Hartree-Fock predicts that Mg5Se2Te3 (R3m) has a calculated E_g^dir of 8.137 eV.